DFT results

Q: What does r²SCAN with a full core hole give for an O atom (neighbours Ga at 1.86 Å (which has 5 O), In at 2.02 Å (6 O), In at 2.11 Å (6 O)) in non-crystalline InGaZnO4 (defect-free, melt-quenched sample 6, broadened by 1 eV, energy scale aligned to the experimental peak of ZnO) (remark: such values missed their lab check; a learned potential made the glass)?
A: The O K-edge onset energy (σ = 0.25 Mb) is 531.69 eV, the center of gravity of the O K-edge absorption from 528 to 548 eV is 538.65 eV, the E_peak (O K-edge XAS, peak 1 of 4) is 532.9 eV, the energy position of oxygen K-edge XANES peak 2 of 4 is 537.1 eV, the energy of the 3rd of 4 peaks in the O K-edge XAS spectrum is 538.7 eV and the E_peak (O K-edge XAS, peak 4 of 4) is 545.9 eV.

Q: What does r²SCAN with a full core hole give for an O atom (neighbours Zn at 1.88 Å (which has 3 O), Zn at 2.06 Å (4 O), Zn at 2.06 Å (4 O), In at 2.19 Å (6 O)) in amorphous In-Zn oxide (In:Zn = 1:3) (defect-free, quenched sample 4, 1 eV broadening, energy scale calibrated to ZnO's measured peak) (remark: such values missed their lab check; a learned potential made the glass)?
A: The O K-edge onset energy (σ = 0.25 Mb) is 531.96 eV, the center of gravity of the O K-edge absorption from 528 to 548 eV is 538.40 eV, the E_peak (O K-edge XAS, peak 1 of 3) is 533.5 eV, the energy position of oxygen K-edge XANES peak 2 of 3 is 536.4 eV and the energy of the 3rd of 3 peaks in the O K-edge XAS spectrum is 546.0 eV.